crystal & space group & case & functional & remark & result \\
\hline
a-In–Ga–Zn–O with cation ratio In:Ga:Zn = 1:3:6 & - & O atom (neighbours Ga at 1.76 Å (which has 3 O), In at 2.08 Å (5 O), Zn at 2.11 Å (4 O); 3.23 Å from the defect) at an O vacancy (charge +2; the missing O was bonded to 2 Ga and 2 Zn; nearest metals Zn at 2.4 Å, Ga at 2.4 Å, Zn at 2.5 Å, Ga at 3.0 Å and Zn at 3.1 Å) & LAK ΔSCF on r²SCAN geometries & not checked against measurements; a learned potential made the glass; without the cell's charged background, about 0.2 eV higher per unit of positive charge & O 1s chemical shift in binding energy, referenced to the average of all O sites in the defect-free film 0.33 eV \\
the aqueous equilibrium [Pb(NH3)4(H2O)]²⁺ + NH3 ⇌ [Pb(NH3)5]²⁺ + H2O & - & - & ωB97M-V/C-PCM//B3LYP-D4 with no outer waters & the same calculation in ωB97M-V/SMD missed its lab check & log10 of the complex formation constant at 25 °C 0.1 \\
amorphous In-Zn oxide (In:Zn = 5:1) & - & O atom (of those within 4 Å) whose 1s level changes most at interstitial H (charge -1) & r2SCAN meta-GGA & such values missed their lab check; a learned potential made the glass; some sites include a lasting rearrangement of the glass; most sites probably have a lower form & unsigned ¹⁷O QCC (C_Q), avg. of 8 sites 3.17 MHz; ¹⁷O NMR quadrupolar coupling magnitude abs(C_Q), lowest of 8 sites 1.74 MHz; highest absolute value of C_Q(¹⁷O) across 8 sites 5.65 MHz; variability (1 SD) in the magnitude of the ¹⁷O QCC (C_Q) across 8 sites 1.43 MHz; size of the quadrupole coupling C_Q of ¹⁷O (mean over the 3 sites where it's bonded to 3 In) 4.42 MHz; mean absolute nuclear quadrupole coupling constant C_Q of oxygen-17 across the 3 sites bonded to 3 indium and 1 zinc neighbours 2.64 MHz \\
ZrVP & Pnma & r2SCAN structure, axes b < a < c & r2SCAN meta-GGA & - & Sharvin conductance per unit area through the (111) plane 0.326 ×10¹⁵ S/m² \\
amorphous sp²-bonded BN & - & reaction B-N + HF → B-F + H-N of one molecule with one B-N bond, at one 1.46 Å bond picked for a low transition state, with the attacked B bonded to 3 N, and the leaving N to 3 B at angles of 95° and 139° to the bond & rev-vdW-DF2 on r²SCAN+rVV10 geometries & not checked against measurements; the glass is a bond-switching model & insertion energy of the intact molecule from the gas phase to a site beside the bond in the empty glass -0.56 eV \\
clean α-Al$_{2}$O$_{3}$(0001) surface & - & Mo atom (in F4Mo; bonded to 4 F, and to 3 O of the surface) of reacted MoF6 (split into F4Mo (on Al and O) and 2 × F (on Al)), 0.73 nm⁻² coverage & r²SCAN on r²SCAN+rVV10 geometries & other products may be lower; less sure, as electrons probably drifted into a level that the hole pulls down & final-state partial charge on Mo from Bader analysis, including the charge of the core hole 2.62 e; Bader electrons gained by the adsorbate upon core-hole creation (overestimates the charge transfer) 0.89 \\
D023 Al3Zr & I4/mmm & D023 structure & DFT (PBEsol) & not checked against measurements & Sharvin conductance per unit area through the (001) plane 0.294 ×10¹⁵ S/m²; Sharvin conductance per unit area through the (100) plane 0.440 ×10¹⁵ S/m²; Sharvin conductance per unit area through the (110) plane 0.437 ×10¹⁵ S/m²; Sharvin conductance per unit area through the (101) plane 0.437 ×10¹⁵ S/m²; Sharvin conductance per unit area through the (111) plane 0.434 ×10¹⁵ S/m²; ⟨G/A⟩ in the ballistic limit, averaged over all plane normals 0.396 ×10¹⁵ S/m² \\
amorphous InGaZnO4 of low density (4.75 g/cm³) & - & O atom (bonded to 3 Ga; 3.49 Å from the defect) at interstitial H (charge +1; as a hydroxyl; nearest metals Ga at 2.5 Å, In at 2.8 Å, In at 2.9 Å, In at 3.0 Å and In at 3.0 Å) & HSE06 on r²SCAN geometries & such values missed their lab check; a learned potential made the glass; includes a lasting rearrangement of the glass & C_Q (e²qQ/h) of ¹⁷O 4.55 MHz \\
α-In$_{2}$Se$_{3}$ bilayer with outward-facing fourfold-coordinated sides along the AbBcA BaCcB → AbBcA CbAaC sliding path & - & in-plane lattice strained -2% along both axes, site letters run upward, cations lowercase and anions uppercase & DFT-LDA & not checked against measurements; a layer's own planes slip at some shifts, so it may keep its form only by symmetry; the LDA lacks long-range dispersion & interlayer BE 11.08 meV/Å^2 \\
*CH$_{3}$C(CH)NCCHN → *CH$_{3}$C(C)NCCHN + *H on the Al/Co-terminated CoAl(110) facet & - & - & harmonic transition-state theory on r²SCAN+rVV10//rev-vdW-DF2 & the same calculation in rev-vdW-DF2 missed its lab check on barriers; the slab's lower magnetic state isn't used & log10 of the reverse reaction rate per site in s⁻¹ at unit coverages and 300 °C 7.3 \\
gas-phase reaction InCl2(NEtMe) → InCl2 + NEtMe & - & - & a collision-limit estimate on PBE0-D3(BJ) & not checked against measurements & upper-bound log10 k(p→∞) at 200 °C, with k in s⁻¹ -4.1; upper-bound log10 k(p→∞) at 300 °C, with k in s⁻¹ 0.0; upper-bound log10 k(p→∞) at 400 °C, with k in s⁻¹ 3.0 \\
4H-SiC & P6$_{3}$mc, hexagonal & Si-site Ag, 4H, Si(h) site, neutral charge state, 3 unpaired electrons, defect concentration 1×10²⁰ cm⁻³ & HSE06 (partly with r²SCAN force constants) + T-matrix and Boltzmann transport & the same calculation in r2SCAN missed its lab check; leaves out scattering by the defect's spin or reorientation; from a small supercell, whose images affect the defect strongly & 300 K lattice thermal conductivity k$_{⊥c}$ 172 W m⁻¹ K⁻¹; lattice thermal conductivity along the c axis at 300 K 150 W m⁻¹ K⁻¹ \\
bixbyite In2O3 & Ia-3 & interstitial N, charge +1, spin 1, about C1 symmetry, nucleus: O with 4 In at 2.17 to 2.23 Å, 2.72 Å from the atom with the most spin & DD-PBE0 on HSE06 geometries & the sign means little, as η is near 1 & nuclear quadrupole coupling constant of ¹⁷O -1.42 MHz \\
a-In–Ga–Zn–O with cation ratio In:Ga:Zn = 4:1:1 & - & O atom (bonded to 3 In; 3.06 Å from the defect) at an O vacancy (charge 0; the missing O was bonded to 1 In, 1 Ga and 2 Zn; nearest metals Ga at 1.6 Å, In at 1.7 Å, Zn at 2.4 Å, Zn at 2.5 Å and Zn at 3.5 Å) & HSE06 on r²SCAN geometries & such values missed their lab check; a learned potential made the glass & C_Q (e²qQ/h) of ¹⁷O 5.78 MHz \\
film of HfO$_{2}$ on SiO$_{2}$-covered Si(110) & - & Si atom (bonded to 4 Si at 2.35 to 2.36 Å; 6.4 Å into the Si from the Si/SiO2 interface at the channel's upper face) in a stack & HSE06 ΔSCF & atoms' shifts narrowly missed their lab check; one small model of the interface; the frozen core made Si's shifts 12% too large in test molecules & Si 2p CLS vs. mean BE inside the Si 0.00 eV \\
gas-phase reaction SnHEt3 → SnEt3 + H & - & - & PBE0-D3(BJ) & - & d$_{reactant}$(Sn-H), leaving ligand 1.725 Å; total bond order to the leaving ligand (Wiberg-Mayer analysis) 0.92; relaxed force constant of the breaking bond 204 N/m; sum of Bader atomic charges over the leaving ligand in the reactant -0.39 e; bond snapping energy (electronic, unrelaxed fragments) 321 kJ/mol \\